Computed values

Compound  Space group  Case  Theory  Remark  Result
Sr4PtPd5P6  Immm, #71  neutral point defect Sr_i, supercell of 32 atoms  r²SCAN+SOC  -  density of states N(E) averaged over approximately EF ± 0.4 eV 0.317 states/eV per atom
Sc2AgGa2  P4/mbm, #127  (100) face, 6.7 Å thick film  r2SCAN  -  γ_surf 1.59 J m-2
IrAl2  P-62m, #189  (10-10) face, 18.4 Å thick film  r²SCAN+SOC  doubtful: it includes the strain energy of another functional's geometry  γ_surf 2.00 J m-2
AgCd2BSe4  I-4, #82  -  PET-MAD-S 1.6 (machine-learned potential)  -  C44 26.59 GPa; highest Gamma-point phonon wavenumber of the calculated cell 519.5 1/cm; νH 0.343; longitudinal acoustic velocity (polycrystalline average) 3.921 km s⁻¹; S-wave velocity of the polycrystalline material 1.919 km s⁻¹; θD from elastic constants 223.1 K
Ba3Ti2MnO9  P-3m1, #164  neutral point defect Ti_Ba (site 1 of 2), pure-element reservoirs, 45-atom supercell  r²SCAN+rVV10  doubtful: the cell's symmetry or starting geometry may have kept it from a lower structure  formation energy E_f 4.36 eV
CaMn2Bi2  P-3m1, #164  neutral point defect Mn_Bi, supercell of 30 atoms  rSCAN  doubtful: the moment doesn't fit the electron count, so bands are partly filled on this k-mesh  total spin magnetic moment of the cell 4.271 μB; largest local magnetic moment (spin contribution) 4.276 μB
TaCo2  Fd-3m  In substituting for Co, 1 in 16  SevenNet-l3i5 (machine-learned potential)  -  substitution energy 1.68 eV
ordered ZnSe0.6Te0.4  R3m, #160  -  r2SCAN  -  CBM effective mass 0.12 m₀
UOTe  P4/nmm  S substituting for O, 1 in 8  HSE06  -  density of states N(E) averaged over approximately EF ± 0.4 eV 0.063 states/eV per atom; DOS spin polarization near EF 36.12 %; total spin magnetic moment of the cell 16.05 μB; largest local magnetic moment (spin contribution) 1.694 μB
KAuO2  Cmcm, #63  (100) face, 6.5 Å thick film  PET-OMat-S (machine-learned potential)  -  γ_surf 0.19 J m-2
zincblende Si0.5Ge0.5  -  point defect Au_Si, 6.25% Au doping  r2SCAN  -  lattice parameter a 5.559 Å; average distance from the dopant site to its 4 nearest neighbors 2.485 Å; atomic volume change ΔΩ/Ω0 0.856 %
K2NiO2  -  (110) film, about 11 Å thick  PBEsol  -  ionization potential 3.94 eV
In5N2PAs2  Cm, #8  point defect Sb_As, 1/6 substitution  r2SCAN  -  substitution energy 0.85 eV
Sb2SeTe2  P-1, #2  -  PET-OMAD-S+D3(BJ) (machine-learned potential)  -  frequency of the lowest Γ-point optical mode (negative values denote imaginary frequencies) 38.23 1/cm
CsKS  Pnma, #62  -  WC  doubtful: it includes the strain energy of another functional's geometry  E_f -1.10 eV atom⁻¹
Ti4Nb2Mo  -  (001)-oriented slab, ~12 Å thick ({11-20} of the parent hexagonal lattice)  LDA  -  work function φ 4.18 eV
FePt2Ni  I-4m2  (100) surface, 5.6 Å film  HISS  doubtful: it includes the strain energy of another functional's geometry  γ_surf 1.80 J m-2
WGe2  I4/mmm, #139  point defect Cr_Ge, 1/18 substitution  HSE06  -  substitution energy 1.07 eV
ordered Sr0.5Ca1.5ScAg4Ge3  Fmm2, #42  -  PBEsol  -  volume 20.8 Å³ per atom
Hf2NbGa  P4/mmm, #123  -  PBEsol  -  density of states N(E) averaged over approximately EF ± 0.2 eV 0.977 states/eV per atom; average Fermi velocity 3.623 10⁵ m/s; Voigt–Reuss–Hill shear modulus 47.75 GPa; polycrystalline Young's modulus (Hill) 127.6 GPa; C11 172.0 GPa; C12 133.3 GPa
U4CoPt3Sn2  Amm2, #38  -  PBEsol  -  E_f -0.37 eV atom⁻¹
Ag2In5  I4/mmm, #139  -  r2SCAN  -  density of states N(E) averaged over approximately EF ± 0.4 eV 0.378 states/eV per atom
PuOsB4  Cmmm, #65  neutral point defect V_B (site 3 of 3), pure-element reservoirs, 24-atom supercell  r2SCAN  not the ground state; doubtful: it includes the strain energy of another functional's geometry  formation energy E_f 1.80 eV
SrCrMn2F8  Cmmm, #65  (010) face, 11.1 Å thick film  HSE06  not the ground state  nearest-neighbor distance averaged over all atoms 2.088 Å; distance between the top and bottom atomic planes of the slab 10.12 Å; minimum distance between any two atoms 1.982 Å
Ca3BPO3  P6_3/mmc, #194  point defect Se_P, 1/6 substitution  HSE06  -  calculated largest spacing between adjacent energy levels near the Fermi level 2.909 eV; calculated energy gap between occupied and unoccupied states 0.000 eV
Co5Pd2  C2/m, #12  (001) face, 15.1 Å thick film  HSE06  -  work function φ 4.21 eV
MgIn2SnO6  R3, #146  neutral point defect V_Sn, supercell of 40 atoms  r2SCAN  -  total spin magnetic moment of the cell 4.001 μB; largest local magnetic moment (spin contribution) 0.612 μB
LaTaSi3  P6_3/mmc, #194  (11-20) face, 6.2 Å thick film  HSE06  doubtful: it includes the strain energy of another functional's geometry  γ_surf 1.73 J m-2
Ga5Al2Sb7  P1  neutral Sb vacancy (site 1 of 4), 28-atom cell, from the pure elements  r²SCAN-L  doubtful: it includes the strain energy of another functional's geometry  formation energy E_f 3.32 eV
HfZrSSe3  P2/m  neutral Se vacancy (site 3 of 3), 24-atom cell, from the pure elements  r²SCAN+D3(BJ)  -  formation energy E_f 3.92 eV
Sc4Pt2Zn  R-3m, #166  point defect Ti_Sc (11-fold site), 1/16 substitution  BEEF-vdW  -  substitution energy 0.94 eV
Ni2As  Fm-3m, #225  (111) face, 12.5 Å thick film  HSE06  -  work function φ 4.74 eV